Computed values

[r²SCAN] Cu(PF6)F (Imma, No. 74): average second-order on-site IFC of Cu atoms = 223 N/m, average second-order on-site IFC of P atoms = 851 N/m, average second-order on-site IFC of F atoms = 219 N/m
[r2SCAN+rVV10] Cd3AsI2Br (Pm, No. 6): average second-order on-site IFC of Cd atoms = 83 N/m, average second-order on-site IFC of As atoms = 163 N/m, average second-order on-site IFC of I atoms = 49 N/m, average second-order on-site IFC of Br atoms = 56 N/m